Calculated properties

| Compound | Space group | System | Method | Remark | Result |
|---|---|---|---|---|---|
| BaPtN | P4$_2$/mmc, tetragonal | - | AM05 | - | N(E) within ~0.4 eV of E$_F$ 0.304 states/eV per atom |
| Ni$_3$Te$_2$Se$_4$ | C2/m, monoclinic | - | DFT-LDA | doubtful: it includes the strain energy of another functional's geometry | E$_f$ -0.2 eV atom⁻¹ |
| Ca$_3$Pt$_2$In$_3$ | P-62m, hexagonal | - | r2SCAN meta-GGA | - | cell volume per atom 25 A^3/atom |
| SrGeF$_6$(11-20) | R-3m, rhombohedral | 3.6 Å film | DFT (PBEsol) | - | E$_{vac}$ − E$_{CBM}$ 3.1 eV |
| Au$_3$Sn$_2$Sb | - | (110)-cut slab, about 13 Å thick (on the ordered crystal's own axes), with Si for the outermost Sn | HISS | - | calculated energy band gap 0.0 eV |
| Sr$_2$CaI$_6$ | - | freestanding sheet | HISS | - | calculated widest DOS gap near the Fermi level E$_F$ 5.714 eV; calculated highest occupied to lowest unoccupied eigenvalue gap 5.714 eV |
| ScIrGa(100) | Pnma, orthorhombic | 12.6 Å film | HSE06 hybrid DFT | - | calculated energy band gap 0.0 eV |
| SrLa$_3$Ag$_2$Zn$_2$ | Cm, monoclinic | - | DFT (PBEsol) | - | N(E) within ~0.4 eV of E$_F$ 0.952 states/eV per atom |
| Mn$_2$FeGa | P4/mmm, tetragonal | neutral antisite manganese on the gallium sublattice (MnGa), 32-atom cell, from the pure elements | r2SCAN meta-GGA | doubtful: it relaxed to a cell whose proportions differ from the given one's by over 8% | energy of formation 1.3 eV |
| HfSnSe$_2$Te$_2$ | P-3m1, trigonal | hafnium-site bismuth (BiHf), 1 in 4 | HSE06+D3(BJ) | - | N(E) within ~0.4 eV of E$_F$ 0.170 states/eV per atom |
| Y2Rh2Zn | Immm | (010) surface, 8.7 Å film | r²SCAN+D3(BJ) | - | surface formation energy 1.8 J/m² |
| SnPO3F | P21/c | sheet, 1 layer | DFT-LDA | - | ionization potential (IP) 7.0 eV |
| V$_4$W$_5$(100) | I4/mmm, tetragonal | 9.2 Å film | HSE06 hybrid DFT | - | magnetization M 0.5 μ_B/atom |
| Al4AsIn2N5 | P3m1 | erbium substitutional on indium (site 2 of 2), 1-in-8 replacement | DFT (PBEsol) | - | substitution energy -2.7 eV |
| Ag$_5$Al$_3$ | R3m, rhombohedral | aluminum-site silicon (SiAl) (site 1 of 3), 1 in 12 | r2SCAN meta-GGA | doubtful | N(E) within ~0.4 eV of E$_F$ 0.254 states/eV per atom |
| BaAgSb(100) | I4$_1$md, tetragonal | 9.4 Å film | r²SCAN+SOC | doubtful: it includes the strain energy of another functional's geometry | surface formation energy 0.8 J/m² |